Task: estimate the transition-state theory with Eckart tunneling on PW6B95-D3(BJ)//ωB97X-D3(BJ) result for the gas-phase abstraction Pt(MeCp)(CH3)3 + CH3 → Pt(cyclo[C(CH2)CHCHCHCH])(CH3)3 + CH4 (remark: not checked against measurements).
Answer: log10 k_HPL at 100 °C (k in cm³/molecule/s) -16.9, log10 k_HPL at 200 °C (k in cm³/molecule/s) -16.3, log10 k_HPL at 300 °C (k in cm³/molecule/s) -15.8 and log10 k_HPL at 400 °C (k in cm³/molecule/s) -15.4

Task: estimate the transition-state theory with Eckart tunneling on r2SCAN-D4//ωB97X-D3(BJ) result for the gas-phase reaction Si(CH3)2(N(CH3)2)2 + SiH(NH2)3 → SiH(CH3)2(N(CH3)2) + Si(NH2)3(N(CH3)2) (second reactant: a molecular model of a hydride on nitride; surface modeled: silicon nitride) (remark: not checked against measurements).
Answer: log10 k_HPL at 100 °C (k in cm³/molecule/s) -29.9, log10 k_HPL at 200 °C (k in cm³/molecule/s) -27.2, log10 k_HPL at 300 °C (k in cm³/molecule/s) -25.4 and log10 k_HPL at 400 °C (k in cm³/molecule/s) -24.1

Task: estimate the transition-state theory with Eckart tunneling on PW6B95-D3(BJ)//ωB97X-D3(BJ) result for the gas-phase oxidative addition Rh(C2H4)(acac) + CH3CH2I → Rh(C2H4)(C2H5)(acac)I (acac: acetylacetonate) (remark: the same calculation in ωB97M-V missed its lab check on rates; overstated, as the saddle lies below the reactants; may be far slower at low pressure; backside and radical paths weren't searched).
Answer: log10 k_HPL at 100 °C (k in cm³/molecule/s) -12.0, log10 k_HPL at 200 °C (k in cm³/molecule/s) -12.8, log10 k_HPL at 300 °C (k in cm³/molecule/s) -13.3 and log10 k_HPL at 400 °C (k in cm³/molecule/s) -13.6

Q: What does transition-state theory with Eckart tunneling on r2SCAN-D4//ωB97X-D3(BJ) give for the ligand-exchange pathway from WF6 + Si2H6 to WHF5 + SiH3SiH2F in the gas phase (remark: not checked against measurements)?
A: The log10 k_HPL at 100 °C (k in cm³/molecule/s) is -29.4, the log10 k_HPL at 200 °C (k in cm³/molecule/s) is -26.1, the log10 k_HPL at 300 °C (k in cm³/molecule/s) is -24.0 and the log10 k_HPL at 400 °C (k in cm³/molecule/s) is -22.4.

Q: What does transition-state theory with Eckart tunneling on r2SCAN-D4//ωB97X-D3(BJ) give for the gas-phase abstraction reaction of Ga(C2H5)3 with OH to give Ga(C2H4)(C2H5)2 and H2O (remark: in ωB97M-V at 300 °C it's limited by collisions, so only an upper bound; overstated, as the saddle lies below the reactants)?
A: The log10 k_HPL at 100 °C (k in cm³/molecule/s) is -9.2, the log10 k_HPL at 200 °C (k in cm³/molecule/s) is -9.2, the log10 k_HPL at 300 °C (k in cm³/molecule/s) is -9.2 and the log10 k_HPL at 400 °C (k in cm³/molecule/s) is -9.1.

Q: What does transition-state theory with Eckart tunneling on r2SCAN-D4//ωB97X-D3(BJ) give for H + AlF3 → HF + AlF2 (abstraction, gas phase)?
A: The log10 k_HPL at 100 °C (k in cm³/molecule/s) is -18.1, the log10 k_HPL at 200 °C (k in cm³/molecule/s) is -16.3, the log10 k_HPL at 300 °C (k in cm³/molecule/s) is -15.2 and the log10 k_HPL at 400 °C (k in cm³/molecule/s) is -14.4.

Task: estimate the transition-state theory with Eckart tunneling on r2SCAN-D4//ωB97X-D3(BJ) result for the gas-phase oxidative addition Rh(Me-amd)(CO)2 + H2 → RhH2(Me-amd)(CO)2 (Me-amd: N,N'-dimethylacetamidinate) (remark: the same calculation in ωB97M-V missed its lab check on rates; may be far slower at low pressure).
Answer: log10 k_HPL at 100 °C (k in cm³/molecule/s) -22.3, log10 k_HPL at 200 °C (k in cm³/molecule/s) -20.1, log10 k_HPL at 300 °C (k in cm³/molecule/s) -18.6 and log10 k_HPL at 400 °C (k in cm³/molecule/s) -17.6

Task: estimate the transition-state theory with Eckart tunneling on PW6B95-D3(BJ)//ωB97X-D3(BJ) result for the gas-phase ligand exchange Mo(N(CH3)2)4 + SiH2Cl2 → Mo(N(CH3)2)3Cl + SiH2ClN(CH3)2 (remark: not checked against measurements).
Answer: log10 k_HPL at 100 °C (k in cm³/molecule/s) -18.5, log10 k_HPL at 200 °C (k in cm³/molecule/s) -17.8, log10 k_HPL at 300 °C (k in cm³/molecule/s) -17.4 and log10 k_HPL at 400 °C (k in cm³/molecule/s) -17.0

Task: estimate the transition-state theory with Eckart tunneling on PBE0-D3(BJ)//ωB97X-D3(BJ) result for the gas-phase abstraction reaction of Ga(CH3)3 with OH to give Ga(CH2)(CH3)2 and H2O (remark: in ωB97M-V at 300 °C it's limited by collisions, so only an upper bound; overstated, as the saddle lies below the reactants).
Answer: log10 k_HPL at 100 °C (k in cm³/molecule/s) -9.2, log10 k_HPL at 200 °C (k in cm³/molecule/s) -9.2, log10 k_HPL at 300 °C (k in cm³/molecule/s) -9.2 and log10 k_HPL at 400 °C (k in cm³/molecule/s) -9.2

Task: estimate the transition-state theory with Eckart tunneling on ωB97M-V//ωB97X-D3(BJ) result for the reaction Nb(CH3O)5(g) + SiH4(g) → Nb(CH3O)4(SiH3)(g) + CH3OH(g) (remark: not checked against measurements).
Answer: log10 k_HPL at 100 °C (k in cm³/molecule/s) -32.2, log10 k_HPL at 200 °C (k in cm³/molecule/s) -28.2, log10 k_HPL at 300 °C (k in cm³/molecule/s) -25.6 and log10 k_HPL at 400 °C (k in cm³/molecule/s) -23.7

Task: estimate the transition-state theory with Eckart tunneling on r2SCAN-D4//ωB97X-D3(BJ) result for the ligand-exchange pathway from CrO2Cl2 + BH3 to CrH(O)2Cl + BH2Cl in the gas phase (remark: not checked against measurements; overstated, as the saddle lies below the reactants).
Answer: log10 k_HPL at 100 °C (k in cm³/molecule/s) -10.8, log10 k_HPL at 200 °C (k in cm³/molecule/s) -11.3, log10 k_HPL at 300 °C (k in cm³/molecule/s) -11.5 and log10 k_HPL at 400 °C (k in cm³/molecule/s) -11.7

Task: estimate the transition-state theory with Eckart tunneling on ωB97M-V//ωB97X-D3(BJ) result for the gas-phase reaction of CoCl2 with HCl giving the oxidative-addition product CoHCl3 (remark: this method missed its lab check on rates; in ωB97M-V at 300 °C it's limited by the product's own Gibbs energy, so only an upper bound; spin-contaminated; a species has a lower, rearranged form; needs a change of spin, so may be far slower; may be far slower at low pressure; a path in another spin may be far faster).
Answer: log10 of the high-pressure-limit rate constant (cm³ molecule⁻¹ s⁻¹) at 100 °C for the doublet pathway -45.5, log10 of the high-pressure-limit rate constant (cm³ molecule⁻¹ s⁻¹) at 200 °C for the doublet pathway -38.4, log10 of the high-pressure-limit rate constant (cm³ molecule⁻¹ s⁻¹) at 300 °C for the doublet pathway -33.7 and log10 of the high-pressure-limit rate constant (cm³ molecule⁻¹ s⁻¹) at 400 °C for the doublet pathway -30.4